DFT results

Calculations on a (11$\bar{2}$0) slab of zirconium titanium niobium nitride (ZrTiNb$_{2}$N$_{4}$) [No. 156] (6.0 Å film) with MS-B86bl yield an electronic density of states near the Fermi level (within about 0.2 eV) of 0.612 states/eV per atom.
With r2SCAN+rVV10, we obtain for Zr3TeSe5 [Cm] a computed bandgap of 0.18 eV.